Relaxed structures from a DFT study of interstitial O near the interface of monoclinic HfO2(001) on amorphous SiO2

They can include metastable forms and reference structures, such as a clean host or a free molecule. Learned potentials proposed many of the starting structures, and made any amorphous part.

A periodic cell (Hf50O178Si39), relaxed in r2SCAN:
267
Lattice="11.4649 0 0 0.1224 11.5557 0 0 0 26.6217" pbc="T T T"
O 10.546 1.77 0.129
O 0.541 4.033 0.083
O 2.928 8.6 0.103
O 7.976 8.755 0.072
O 3.501 11.292 0.085
O 1.207 6.701 0.237
O 6.262 4.118 0.306
O 2.851 2.268 0.515
O 9.675 5.298 0.472
O 0.644 9.286 0.526
O 7.524 0.214 0.62
Hf 5.755 11.362 0.636
O 5.482 6.982 0.801
Hf 3.568 6.747 1.014
Hf 10.045 8.984 0.967
Hf 0.844 2.209 1.231
Hf 7.853 4.468 1.256
Hf 9.188 0.749 1.415
Hf 4.808 3.158 1.357
Hf 2.473 10.078 1.549
Hf 0.178 5.554 1.581
Hf 6.875 7.969 1.662
O 1.261 0.293 1.786
O 8.402 2.665 1.832
O 3.698 4.854 1.772
O 5.917 9.718 1.885
O 10.69 7.329 2.004
O 5.549 1.436 2.351
O 10.207 10.672 2.423
O 7.814 6.163 2.454
O 0.986 3.76 2.554
O 3.362 8.357 2.589
O 8.675 8.67 2.715
O 10.898 1.73 2.769
O 6.381 4.011 2.833
O 1.769 6.265 2.798
O 3.919 10.96 2.786
O 3.622 2.838 3.232
O 10.369 5.091 3.216
O 8.21 0.547 3.291
O 1.316 9.73 3.281
O 5.976 7.594 3.512
Hf 7.235 2.293 3.687
Hf 2.711 4.607 3.688
Hf 9.569 6.976 3.704
Hf 4.926 9.363 3.749
Hf 0.426 11.551 3.674
Hf 4.058 1.049 4.02
Hf 1.853 7.93 4.131
Hf 8.764 10.302 4.108
Hf 10.95 3.348 4.162
Hf 6.402 5.694 4.159
O 2.02 0.791 4.426
O 4.404 5.408 4.467
O 6.747 10.058 4.464
O 8.946 3.002 4.551
O 11.303 7.566 4.569
O 5.949 1.334 5.034
O 1.396 3.645 5.104
O 8.3 5.946 5.097
O 10.645 10.56 5.086
O 3.733 8.268 5.164
O 11.246 1.488 5.391
O 6.701 3.804 5.394
O 2.147 6.096 5.398
O 9.035 8.416 5.357
O 4.464 10.745 5.353
O 3.689 2.055 5.913
O 10.585 4.441 5.928
O 1.457 8.991 5.925
O 8.388 11.352 5.948
O 6.043 6.618 6.048
Hf 1.693 1.745 6.309
Hf 8.582 4.085 6.345
Hf 10.94 8.665 6.34
Hf 6.379 11.007 6.29
Hf 4.016 6.404 6.352
Hf 5.411 2.783 6.699
Hf 3.195 9.693 6.744
Hf 10.004 0.45 6.768
Hf 0.862 5.085 6.763
Hf 7.779 7.398 6.757
O 4.462 4.57 7.109
O 6.811 9.176 7.093
O 2.202 11.459 7.064
O 9.172 2.329 7.248
O 11.428 6.895 7.231
O 6.351 1.11 7.654
O 1.742 3.387 7.703
O 8.669 5.72 7.714
O 10.997 10.312 7.711
O 4.112 8.002 7.769
O 4.897 10.584 7.935
O 0.207 1.303 8.045
O 7.131 3.668 8.004
O 2.545 5.967 8.008
O 9.449 8.259 8.002
O 4.396 2.491 8.536
O 2.108 9.335 8.509
O 8.954 0.146 8.58
O 11.218 4.724 8.586
O 6.788 7.117 8.669
Hf 3.446 4.272 8.937
Hf 8.017 1.935 8.951
Hf 10.312 6.571 9.014
Hf 5.809 8.896 8.96
Hf 1.188 11.114 8.96
Hf 4.877 0.671 9.27
Hf 0.277 2.946 9.378
Hf 7.216 5.278 9.387
Hf 2.676 7.59 9.421
Hf 9.511 9.857 9.416
O 2.831 0.355 9.617
O 7.504 9.656 9.743
O 5.215 4.968 9.821
O 0.636 7.131 9.939
O 6.73 0.939 10.221
O 9.73 2.258 10.206
O 2.125 3.253 10.248
O 9.084 5.418 10.253
O 11.412 10.091 10.32
O 4.559 7.818 10.372
O 5.214 10.337 10.534
O 7.486 3.406 10.584
O 2.959 5.668 10.572
O 9.785 8.015 10.648
O 0.579 1.125 10.685
O 2.242 8.908 11.043
O 4.519 1.662 11.079
O 11.331 3.974 11.195
O 9.151 10.981 11.219
Hf 2.562 1.316 11.421
O 6.851 6.256 11.461
Hf 0.278 8.337 11.526
Hf 9.265 3.869 11.649
Hf 4.853 5.981 11.582
Hf 7.115 10.674 11.645
Hf 10.315 0.792 11.771
Hf 3.92 9.6 11.921
Hf 6.365 2.294 11.954
Hf 1.626 4.683 11.958
O 2.85 11.198 12.339
O 1.581 6.918 12.432
Hf 8.415 7.251 12.445
O 5.148 4.004 12.473
O 7.579 8.986 12.463
O 7.284 0.778 12.728
O 2.625 2.976 12.782
O 9.51 5.353 12.913
O 4.059 7.792 12.971
O 10.602 7.471 13.08
O 5.354 10.672 13.122
O 11.503 11.394 13.068
O 9.861 2.246 13.15
O 7.785 3.413 13.237
O 3.387 5.41 13.173
Si 4.065 3.323 13.514
Si 2.802 6.889 13.501
O 4.919 1.836 13.587
O 0.533 4.973 13.555
Si 10.749 5.949 13.819
O 1.19 9.318 14.075
Si 4.968 0.282 14.225
O 7.919 6.963 14.311
Si 8.838 2.867 14.428
Si 0.301 10.68 14.451
O 3.52 0.134 14.893
O 3.865 3.669 15.035
O 2.357 7.172 15.018
O 10.379 10.188 15.105
O 6.039 0.273 15.404
O 8.038 1.865 15.43
O 9.684 3.814 15.394
O 10.518 6.085 15.361
Si 1.665 8.55 15.486
O 1.163 11.521 15.538
Si 8.036 7.08 15.922
Si 2.671 11.147 16.042
O 2.763 9.531 16.145
Si 6.75 1.419 16.299
O 9.05 8.288 16.313
O 0.352 8.437 16.388
Si 10.351 9.178 16.394
O 6.587 7.526 16.48
O 5.74 2.675 16.586
Si 4.368 3.546 16.561
Si 9.953 5.08 16.659
O 8.437 5.739 16.73
O 4.527 5.074 17.02
O 3.153 2.853 17.369
O 2.939 0.224 17.451
O 10.969 6.136 17.615
O 4.299 7.683 17.577
O 7.071 0.695 17.708
Si 5.844 8.205 17.722
O 6.157 9.791 17.704
O 10.306 10.07 17.713
O 10.001 3.938 17.95
O 2.204 6.07 17.917
Si 3.803 6.178 17.97
Si 2.735 1.598 18.288
Si 0.732 6.16 18.628
Si 6.851 10.943 18.621
O 1.191 1.64 18.726
O 6.322 7.689 19.197
Si 9.866 10.422 19.214
O 8.249 10.49 19.312
O 4.418 5.853 19.436
O 10.466 0.258 19.549
O 3.751 1.587 19.528
Si 10.528 4.078 19.49
O 0.79 7.506 19.537
O 0.492 4.868 19.583
O 5.753 11.258 19.764
Si 0.143 1.321 19.932
Si 5.786 6.443 20.069
O 10.801 2.665 20.236
O 6.973 5.362 20.179
O 10.452 9.304 20.231
O 1.614 9.865 20.413
Si 4.613 0.676 20.541
O 9.481 4.818 20.504
Si 0.464 8.698 20.54
O 1.023 0.771 21.196
Si 8.09 4.933 21.271
O 5.567 1.67 21.38
O 3.642 11.375 21.405
Si 2.056 11.01 21.496
O 5.354 6.832 21.588
O 7.587 3.491 21.9
O 5.08 4.16 22.022
O 0.482 8.231 22.103
Si 6.102 2.918 22.235
O 8.169 6.087 22.456
Si 4.981 5.663 22.636
O 1.689 10.404 22.974
O 3.514 5.808 23.235
Si 0.727 9.151 23.407
O 6.05 2.358 23.775
Si 7.431 6.531 23.846
O 6.022 5.765 23.875
O 10.782 9.684 23.978
O 7.174 8.101 24.175
O 10.202 0.61 24.331
O 1.808 4.426 24.442
O 11.18 2.947 24.454
O 8.313 10.363 24.497
O 3.567 1.391 24.581
O 1.363 8.288 24.616
Si 3.263 5.066 24.651
O 10.877 5.518 24.753
Si 9.848 10.686 24.802
Si 4.877 2.355 24.862
O 4.269 3.835 24.997
Si 0.375 4.282 25.082
O 8.291 5.976 25.106
Si 11.121 1.552 25.217
Si 7.315 9.323 25.246
O 1.176 1.059 25.678
Si 9.767 6.2 25.708
O 5.992 10.12 25.701
O 3.448 6.104 25.814
Si 2.809 1.066 25.975
O 10.203 7.706 26
Si 1.423 8.174 26.212
O 5.311 1.768 26.334
O 10.01 10.711 26.426

A periodic cell (Hf100O357Si78, charge +2, net moment 2 μB), relaxed in HSE06:
535
Lattice="11.5873 11.5557 0 -11.3424 11.5557 0 0 0 26.6217" pbc="T T T"
O -0.981 1.823 0.134
O 0.519 4.065 0.065
O 2.878 8.622 0.111
O -3.532 8.821 0.104
O 7.942 8.818 0.125
O -8.025 11.31 0.099
O 3.446 11.308 0.107
O -0.852 13.371 0.118
O 0.641 15.62 0.065
O 2.992 20.182 0.089
O 1.172 6.721 0.221
O 1.291 18.282 0.215
O -5.186 15.686 0.316
O 6.292 15.683 0.329
O -1.837 5.285 0.524
O 0.59 9.296 0.521
O -8.561 13.84 0.524
O 2.907 13.838 0.528
O -1.708 16.845 0.536
O 0.708 20.854 0.513
O -3.892 11.806 0.625
O 7.574 11.805 0.65
Hf -5.779 11.392 0.663
Hf 5.688 11.387 0.688
O -6.018 7.004 0.762
O 5.455 7.002 0.791
Hf 3.661 18.323 0.947
Hf 3.544 6.767 0.969
Hf -1.467 8.999 0.971
Hf -1.342 20.556 0.987
Hf 0.782 2.218 1.233
Hf 0.905 13.776 1.224
Hf -3.696 4.468 1.265
Hf -3.588 16.034 1.254
Hf -2.221 12.33 1.406
Hf 9.247 12.325 1.432
Hf -6.621 14.73 1.38
Hf 4.851 14.731 1.395
Hf 0.126 5.571 1.584
Hf -9.064 10.085 1.55
Hf 2.407 10.086 1.56
Hf 0.249 17.13 1.586
Hf -4.646 7.979 1.668
Hf 6.827 7.982 1.693
O 3.62 4.884 1.778
O -10.15 11.856 1.801
O 1.317 11.857 1.791
O -3.031 14.233 1.825
O 3.745 16.444 1.771
O -5.616 9.717 1.886
O 5.864 9.723 1.918
O 8.443 14.225 1.857
O -0.835 7.337 2.014
O -0.708 18.9 2.026
O -1.337 10.681 2.41
O 10.135 10.677 2.441
O -5.873 12.999 2.362
O 5.599 12.996 2.389
O -3.721 6.156 2.469
O 1.033 15.322 2.55
O -3.593 17.713 2.479
O 0.908 3.766 2.553
O -8.183 8.348 2.571
O 3.293 8.351 2.59
O -2.849 8.655 2.719
O 8.621 8.661 2.749
O -0.518 13.292 2.747
O -0.637 1.73 2.762
O 1.681 6.26 2.825
O -7.613 10.951 2.788
O 3.859 10.951 2.799
O -5.036 15.569 2.835
O 6.435 15.561 2.847
O 1.802 17.815 2.825
O -1.152 5.091 3.23
O -7.804 14.391 3.233
O 3.667 14.392 3.237
O -1.014 16.66 3.24
O 1.247 9.724 3.278
O -3.2 12.102 3.287
O 8.268 12.091 3.317
O 1.367 21.275 3.28
O -5.576 7.567 3.493
O 5.9 7.575 3.517
Hf 2.629 4.605 3.692
Hf -1.968 6.954 3.706
Hf -6.626 9.335 3.736
Hf -11.126 11.537 3.668
Hf 0.341 11.544 3.653
Hf -4.193 13.837 3.681
Hf 7.273 13.829 3.703
Hf 2.748 16.159 3.688
Hf -1.842 18.511 3.72
Hf 4.845 9.339 3.758
Hf -7.366 12.596 4.023
Hf 4.1 12.596 4.038
Hf 1.774 7.921 4.131
Hf -2.792 10.288 4.09
Hf 8.681 10.287 4.134
Hf 1.894 19.473 4.128
Hf -0.603 3.338 4.161
Hf -5.141 5.679 4.171
Hf -0.479 14.896 4.155
Hf -5.021 17.234 4.179
O -9.401 12.324 4.43
O 2.066 12.33 4.423
O 4.326 5.384 4.491
O -4.805 10.019 4.456
O 6.674 10.017 4.497
O -2.483 14.582 4.519
O 4.451 16.927 4.49
O -2.598 2.989 4.562
O -0.234 7.543 4.573
O -0.111 19.099 4.592
O -5.479 12.861 5.035
O 1.306 3.62 5.11
O -3.243 5.91 5.122
O -0.916 10.538 5.053
O 5.994 12.853 5.069
O 1.432 15.179 5.108
O -3.122 17.478 5.133
O -0.78 22.087 5.109
O -7.817 8.232 5.164
O 3.649 8.236 5.176
O -7.084 10.704 5.348
O -0.183 13.01 5.342
O -0.311 1.444 5.362
O 2.07 6.064 5.418
O -2.508 8.371 5.369
O 4.39 10.706 5.366
O -4.732 15.325 5.394
O 6.741 15.316 5.405
O 2.195 17.616 5.416
O -2.377 19.93 5.402
O 1.372 8.964 5.925
O -3.176 11.292 5.923
O -7.741 13.591 5.906
O 3.728 13.592 5.914
O 1.496 20.519 5.928
O -0.962 4.386 5.955
O 8.304 11.303 5.985
O -0.837 15.933 5.965
O -5.502 6.585 6.052
O 5.965 6.586 6.069
Hf 1.603 1.724 6.277
Hf -0.605 8.619 6.333
Hf -5.171 10.953 6.277
Hf 6.296 10.951 6.31
Hf 1.725 13.279 6.281
Hf -2.853 15.602 6.341
Hf -2.967 4.039 6.356
Hf 3.936 6.36 6.373
Hf 4.064 17.895 6.36
Hf -0.472 20.167 6.354
Hf -8.342 9.639 6.735
Hf -1.433 11.966 6.707
Hf -6.02 14.3 6.708
Hf 5.453 14.291 6.722
Hf 0.776 5.066 6.773
Hf -3.755 7.339 6.775
Hf 3.114 9.645 6.752
Hf 10.059 11.956 6.767
Hf 0.907 16.604 6.776
Hf -3.64 18.898 6.796
O 4.378 4.53 7.141
O -4.737 9.114 7.101
O 6.733 9.118 7.134
O -9.319 11.425 7.066
O 2.15 11.436 7.056
O -2.355 13.79 7.143
O 4.504 16.072 7.148
O -0.141 6.853 7.241
O 9.175 13.804 7.257
O -0.013 18.398 7.255
O -0.581 10.274 7.65
O 1.647 3.355 7.716
O -5.119 12.602 7.655
O 6.384 12.596 7.704
O 1.786 14.904 7.716
O -0.431 21.801 7.742
O -2.896 5.652 7.763
O -7.451 7.944 7.775
O 4.02 7.956 7.787
O -2.751 17.208 7.783
O -6.658 10.508 7.92
O 4.804 10.516 7.95
O 0.127 1.272 7.953
O 2.457 5.914 8.04
O -2.106 8.191 8.029
O 0.236 12.837 7.953
O -4.307 15.18 8.004
O 7.16 15.158 8.003
O 2.586 17.462 8.033
O -1.975 19.739 8.06
O 2.012 9.289 8.513
O -2.507 11.639 8.521
O -7.058 13.981 8.534
O 4.422 13.959 8.546
O 2.137 20.821 8.509
O -0.348 4.688 8.604
O 9.018 11.616 8.634
O -0.169 16.254 8.63
O -4.792 7.027 8.682
O 6.693 7.038 8.707
Hf -5.769 8.805 8.931
Hf -10.336 11.073 8.883
Hf 1.093 11.1 8.876
Hf -3.408 13.431 8.904
Hf 8.01 13.384 8.919
Hf 3.356 4.222 8.962
Hf 5.688 8.803 8.959
Hf 3.453 15.732 8.959
Hf -1.122 18.027 9.039
Hf -1.225 6.523 9.056
Hf -6.586 12.145 9.249
Hf 0.218 2.912 9.331
Hf 4.825 12.129 9.312
Hf -4.352 5.201 9.409
Hf -2.078 9.832 9.354
Hf 9.41 9.759 9.433
Hf 0.29 14.426 9.373
Hf -4.234 16.755 9.445
Hf 2.689 19.076 9.421
Hf 2.5 7.548 9.457
O -4.066 9.546 9.728
O -8.571 11.755 9.655
O 2.837 11.787 9.686
O 7.425 9.556 9.771
O 0.532 7.09 9.926
O -1.698 13.999 9.891
O 5.244 16.416 9.867
O -6.235 16.45 9.868
O 0.662 18.664 9.945
O -1.786 2.134 10.169
O -0.206 10.122 10.207
O 2.028 3.215 10.281
O -4.741 12.413 10.258
O 6.727 12.367 10.296
O 2.151 14.709 10.3
O 0.581 1.058 10.426
O -2.489 5.35 10.358
O -7.023 7.724 10.396
O 4.436 7.733 10.405
O -2.371 16.947 10.409
O -0.065 21.73 10.434
O -6.32 10.23 10.504
O 5.156 10.212 10.54
O 0.589 12.536 10.548
O 7.508 14.82 10.521
O 2.843 5.606 10.637
O -3.986 14.858 10.551
O 2.979 17.127 10.595
O -1.778 7.911 10.728
O -1.605 19.498 10.733
O -6.999 13.176 11.04
O 2.117 8.828 11.113
O -2.497 10.964 11.132
O 4.444 13.164 11.079
O 2.25 20.408 11.066
O -0.235 3.86 11.224
O 9.036 10.842 11.312
O -0.079 15.405 11.261
Hf -8.939 12.756 11.446
O -4.726 6.112 11.525
Hf 10.503 12.121 11.475
Hf 2.439 12.742 11.54
O -4.625 17.666 11.536
Hf -2.281 3.718 11.628
Hf 4.704 5.925 11.637
Hf -4.406 10.489 11.591
Hf -2.106 15.185 11.611
Hf 4.857 17.448 11.606
Hf 0.324 19.772 11.579
Hf 0.11 8.258 11.704
Hf 7.059 10.456 11.659
Hf -0.717 11.536 11.837
Hf -5.2 13.781 11.805
Hf 6.245 13.762 11.8
Hf 3.851 9.447 11.913
Hf -7.61 9.497 11.897
Hf 1.533 4.605 12.018
Hf 1.691 16.121 11.999
Hf -3.072 7.085 12.422
O 7.523 8.742 12.398
O -3.973 8.793 12.385
O -8.531 11.138 12.375
O 3.044 11.129 12.364
O 1.601 18.385 12.419
Hf -2.944 18.565 12.407
O -6.358 15.411 12.482
O 5.106 15.4 12.481
O 1.45 6.857 12.563
O -0.469 9.837 12.704
O 2.504 2.862 12.822
O -1.714 13.206 12.827
O 2.652 14.431 12.848
O 0.327 0.35 12.886
O -4.155 12.252 12.881
O 7.364 12.283 12.888
O 9.727 13.408 12.904
O 3.994 7.678 13.007
O -7.524 7.759 13.016
O -2.151 4.995 13.123
O -6.038 10.541 13.054
O 5.478 10.515 13.102
O 0.819 12.191 13.143
O -3.708 14.65 13.063
O 7.644 14.706 13.077
O -1.94 16.581 13.058
O -0.991 7.1 13.176
O 3.417 16.948 13.224
O -0.811 18.743 13.173
O 3.253 5.361 13.269
Si 4.105 14.648 13.549
Si -7.386 14.674 13.533
Si 2.797 18.415 13.512
O 0.425 4.778 13.625
Si 2.695 6.86 13.594
O 4.891 13.148 13.607
O -6.597 13.167 13.577
O 0.625 16.402 13.625
Si -3.107 13.264 13.67
Si 8.304 13.37 13.714
Si -0.71 17.221 13.927
O 1.247 21.107 13.936
Si -0.889 5.627 13.955
Si -6.375 11.622 14.212
Si 0.622 22.637 14.242
O 1.585 9.8 14.258
Si 5.135 11.604 14.253
O -3.408 6.979 14.382
O -3.301 18.445 14.37
Si 0.815 11.262 14.46
O 10.469 10.797 14.815
O -7.674 11.048 14.937
O 2.202 18.847 14.95
O -0.693 11.011 15.049
O -7.484 15.071 15.046
O 2.27 7.383 15.062
O 3.914 11.015 15.08
O 3.988 15.078 15.052
O -3.216 13.197 15.285
O 8.258 13.312 15.324
Si 1.456 20.218 15.345
O -10.08 11.769 15.402
O -5.323 11.794 15.407
O 6.248 11.819 15.384
Si 1.582 8.779 15.532
O -0.889 17.016 15.521
O -1.048 5.46 15.55
O -2.539 9.136 15.615
O 8.726 9.05 15.716
O 1.629 11.946 15.701
Si -3.279 7.689 15.808
Si -3.255 19.104 15.825
O 0.032 8.628 15.932
O -0.04 20.114 15.905
O -0.463 2.501 15.993
Si -1.124 9.778 16.023
Si -1.196 21.264 16
O 0.591 3.032 16.145
Si -8.781 11.057 16.082
Si 2.879 11.101 16.303
Si -4.526 12.909 16.255
Si 6.952 12.954 16.275
O 6.615 7.696 16.436
O -4.751 7.863 16.421
O -9.211 9.517 16.36
O -5.407 14.267 16.452
O 6.044 14.287 16.485
Si -6.806 15.099 16.502
Si 4.655 15.136 16.512
O 2.42 9.578 16.675
O 4.704 5.106 16.835
O 4.829 16.709 16.795
O -2.494 6.892 17.005
O -2.433 18.314 16.998
Si -1.247 5.877 17.102
Si -1.123 17.378 17.083
O 10.238 10.419 17.426
O -8.256 11.807 17.381
O -1.177 10.34 17.515
O -7.909 14.434 17.461
O 3.565 14.508 17.509
O 0.088 6.61 17.637
O -6.963 7.71 17.643
O 3.519 11.86 17.558
O 0.173 18.171 17.637
O 4.456 7.679 17.692
O -4.202 12.296 17.71
O 7.271 12.303 17.711
Si -5.451 8.306 17.791
Si 5.972 8.271 17.791
O 6.253 9.856 17.818
O -5.218 9.89 17.887
Si 4.243 17.71 17.932
Si 4.119 6.111 17.969
O 2.542 5.927 18.128
O 2.66 17.554 18.08
O -1.482 4.675 18.204
O -1.31 16.162 18.177
Si -8.401 13.148 18.284
Si 3.164 13.217 18.378
O 1.399 1.689 18.705
Si -4.458 11.039 18.735
Si 6.976 11.019 18.688
O 1.596 13.195 18.72
Si 1.155 6.351 18.814
Si 1.27 17.926 18.793
Si 10.027 10.569 19.023
Si -1.403 10.555 19.086
O -4.883 7.672 19.181
O 6.563 7.696 19.195
O 4.892 5.659 19.309
O -3.008 10.629 19.338
O 8.425 10.598 19.295
O 4.995 17.231 19.275
O -0.64 11.904 19.515
O 10.778 11.913 19.479
O -7.413 13.064 19.529
Si -0.811 4.368 19.684
O 0.599 5.156 19.744
O 1.348 7.685 19.679
O 4.097 13.255 19.675
Si -0.653 15.898 19.673
O 0.74 16.723 19.727
O 1.457 19.257 19.668
O -0.606 20.902 19.817
Si 0.302 1.454 19.874
O -0.718 9.342 19.917
O -5.491 11.318 19.943
O 5.919 11.326 19.866
Si 0.486 12.989 19.886
O -0.529 2.819 19.999
O -0.327 14.365 20.007
Si -5.395 6.416 20.058
Si 6.074 6.437 20.078
O -4.163 5.422 20.308
O -4.02 17.018 20.314
Si 0.723 8.896 20.518
O -9.697 10.133 20.451
O 1.802 10.112 20.473
Si 0.812 20.471 20.485
Si -6.57 12.284 20.649
Si 4.931 12.31 20.677
O -1.735 4.871 20.908
O -1.608 16.389 20.882
O 1.294 12.539 21.236
O -10.219 12.551 21.214
O -5.629 13.329 21.419
Si -3.199 5.002 21.535
O -6.042 6.806 21.498
O 5.433 6.848 21.515
O 5.952 13.245 21.492
Si -3.065 16.547 21.526
Si -9.317 11.236 21.59
Si 2.189 11.219 21.605
O -7.713 11.543 21.559
O 3.791 11.531 21.557
O 5.319 15.725 22
O -6.164 15.781 22.001
O 0.592 20.059 22.04
O 0.537 8.464 22.07
O -3.652 15.125 22.102
O 7.841 15.133 22.139
Si -5.161 14.556 22.33
Si 6.347 14.528 22.365
Si 5.006 5.723 22.595
Si 5.13 17.231 22.578
O -3.22 6.182 22.666
O -3.073 17.707 22.682
O -9.788 10.598 23.024
O 1.72 10.585 23.042
O 3.518 5.847 23.145
O 3.64 17.35 23.122
Si 0.75 9.312 23.426
Si 0.833 20.879 23.412
O -5.332 13.978 23.845
O -5.488 5.819 23.865
O 6.165 13.99 23.892
O -5.359 17.397 23.876
Si -4.095 6.592 23.98
O -0.682 9.789 23.98
Si -3.951 18.142 23.988
O -0.589 21.353 23.99
O -4.368 8.154 24.25
O 7.136 8.152 24.26
O -1.212 12.231 24.344
O -0.249 2.967 24.436
O 1.706 4.636 24.379
O 10.239 12.242 24.362
O -0.135 14.523 24.431
O 1.829 16.174 24.379
O -3.183 10.388 24.497
O 8.264 10.409 24.528
Si 3.209 5.15 24.579
O 1.343 8.385 24.609
O -7.844 12.968 24.59
O 3.647 12.962 24.602
Si 3.331 16.69 24.573
O 1.439 19.947 24.589
O -0.75 5.487 24.765
Si -1.66 10.743 24.811
Si 9.79 10.756 24.832
O -0.623 17.047 24.771
Si -6.554 13.956 24.878
Si 4.927 13.956 24.905
O -7.2 15.423 24.928
O 4.268 15.417 24.955
Si 0.324 4.337 25.075
Si 0.444 15.889 25.075
Si -0.388 1.6 25.233
Si -0.258 13.149 25.218
O -3.32 6.017 25.286
Si -4.195 9.393 25.287
Si 7.273 9.388 25.309
O -3.192 17.562 25.302
O 3.44 6.173 25.749
O -5.521 10.184 25.712
O 5.94 10.162 25.745
O -10.229 12.626 25.708
O 1.248 12.63 25.695
O 3.551 17.738 25.723
Si -1.788 6.196 25.771
Si -1.658 17.753 25.782
O -1.327 7.699 26.021
Si -8.589 12.637 25.989
Si 2.885 12.635 25.993
O -1.203 19.258 26.031
Si 1.38 8.199 26.204
Si 1.493 19.758 26.187
O -1.503 10.746 26.431
O -6.14 13.362 26.351
O 5.334 13.36 26.38
O 9.959 10.754 26.453
